RPBE//r²SCAN+rVV10 gives the reaction HfCp2Me2 → Hf(C5H5)2Me* + Me* (HfCp2Me2 = bis(cyclopentadienyl)dimethylhafnium) on clean (111) surface of copper (lateral cell area: 0.88 nm²) (remark: not checked against measurements) a reaction energy (from the separated reactants to the adsorbed products) of 1.49 eV.
ωB97M-V//r²SCAN+rVV10 gives the reaction [C6H5S]* + Hf(NMe2)4 → NMe2* + [C6H5S]Hf(NMe2)3 (Hf(NMe2)4 = tetrakis(dimethylamido)hafnium) at a full inhibitor layer of benzenethiol (bound by PhSH + OH* → C6H5S* + H2O; 4.2 per nm²) on OH-terminated amorphous HfO₂ (6.7 OH nm⁻²) (lateral cell area: 1.19 nm²) (remark: not checked against measurements; one patch of a glass that a learned potential made) a reaction energy (from the separated reactants to the adsorbed products) of -0.74 eV and a reaction energy (from the separated reactants to the separated products) of 0.13 eV.
r²SCAN+rVV10 predicts that the reaction MoF6 → MoF6* (between the inhibitors) at a full inhibitor layer of aniline (bound by aniline → C6H6N* + ½ H2; 4.5 per nm²) on TiN (100), bare (lateral cell area: 1.78 nm²) (remark: not checked against measurements) has a reaction energy (from the separated reactants to the adsorbed products) of -2.29 eV.
RPBE//r²SCAN+rVV10 predicts that the reaction H* + H* → H2(g) (recombinative desorption) at two bonded surface atoms (Ga-H and N-H) on otherwise adsorbate-free In₀.₂₅Ga₀.₇₅N(101̄0) surface (1.39 nm² slab cell) (remark: not checked against measurements; one random arrangement of the alloy) has a reaction energy (to the separated products) of 1.53 eV, a reaction energy (to the adsorbed products, before desorption) of 1.58 eV and a desorption energy of the gaseous product of -0.05 eV.
RPBE//rev-vdW-DF2 predicts that AlHCl(ads) → AlH(ads) + Cl(ads) on NiAl(110) with mixed Al/Ni termination (remark: this method puts whole depositions too far uphill) has a reaction energy (each species adsorbed separately) of 0.85 eV.
RPBE//r²SCAN+rVV10 predicts that the reaction O-H* + (O)2TiCl2* → (O)3TiCl* + HCl (later ligand exchange; following O-H* + TiCl4 → O-TiCl3* + HCl and then O-H* + O-TiCl3* → (O)2TiCl2* + HCl; the grafted Ti is bonded to two O of the surface) on hydroxylated anatase TiO2(001), with 4.7 terminal OH per nm² (1.28 nm² cell) (remark: not checked against measurements; may be largely strain) has a reaction energy (to the separated products) of 0.92 eV, a reaction energy (to the adsorbed products, before desorption) of 1.10 eV and a desorption energy of the gaseous product of -0.18 eV.
RPBE//rev-vdW-DF2 gives the reaction H2O* + O* → 2 OH* on Si-terminated C54-TiSi2(111) (remark: not checked against measurements) a reaction energy (each species adsorbed separately) of -0.18 eV.
RPBE//rev-vdW-DF2 predicts that the reaction CHCCHCCCHCHO* + O* → CHCCHCCCHCO* + OH* on the Ru(101̄1) surface (remark: not checked against measurements) has a reaction energy (each species adsorbed separately) of 0.05 eV.
optB88-vdW//rev-vdW-DF2 predicts that SiHF₃* dissociation to SiF₃* + H* over the hexagonal MoSi₂(101̄1) surface with Si termination (remark: not checked against measurements) has a reaction energy (each species adsorbed separately) of -0.63 eV.
RPBE//rev-vdW-DF2 gives the reaction ring-C6* → chain-C6* on Al/Sc-terminated Al3Sc(111) (chain-C6: a chain of bare carbon atoms, ring-C6: a ring of bare carbon atoms) (remark: not checked against measurements) a reaction energy (each species adsorbed separately) of 0.48 eV.
rev-vdW-DF2 gives the transfer of one iodine atom from adsorbed Mo(NH₃)I to the Mo/N-terminated β-Mo₂N(001) surface to leave adsorbed Mo(NH₃) (remark: this method puts whole depositions too far uphill) a reaction energy (each species adsorbed separately) of -0.23 eV.
optB88-vdW//rev-vdW-DF2 gives the reaction Rh(MeCp)* → Rh* + (MeCp)* on Rh(211) (remark: this method puts whole depositions too far uphill) a reaction energy (each species adsorbed separately) of 0.08 eV.